Task: estimate the r2SCAN result for La2CuSiN4 [P-1].
Answer: E_f -1.11 eV/atom

Q: What does r2SCAN+rVV10 give for SnWO3 [P-6]?
A: The E_f is -1.84 eV/atom.

Task: estimate the vdW-DF-cx result for V2MoSe6 [P63/mmc].
Answer: average volume per atom 19.6 Å³ per atom

Q: What does r2SCAN give for ScGaSiO5 [P21/c]?
A: The E_f is -2.97 eV/atom.

Q: What does r2SCAN give for ZrPdB [P321]?
A: The E_f is -0.89 eV/atom.

Task: estimate the r2SCAN result for Ni3GaAl [C2/m].
Answer: net magnetization 0.00 μ_B/atom

Task: estimate the r2SCAN result for Ba2NiGe2P5 [P-1].
Answer: ρ 4.45 g/cc, energy relative to the most stable decomposition products 80 meV atom⁻¹, energy of cohesion 3.99 eV/atom and total DOS at the Fermi energy 0.25 per eV per atom

Task: estimate the HSE06 result for Sr3As4O12Br2 [P-3].
Answer: calculated Eg^dir 4.67 eV

Task: estimate the r2SCAN+U result for MgCoPdO3 [Cm].
Answer: average volume per atom 10.3 Å³ per atom

Task: estimate the the RPA on a reaction (on r2SCAN's orbitals) result for MnIrBe2 [Fm-3m].
Answer: random-phase approximation (RPA) energy change ΔE on releasing solid manganese 0.15 eV per Mn atom

Q: What does r2SCAN+rVV10 give for Hg2OS [P1]?
A: The E_f is -0.55 eV/atom.

Q: What does r2SCAN give for MnFeHfN3 [R3m]?
A: The net magnetization is 0.00 μ_B/atom.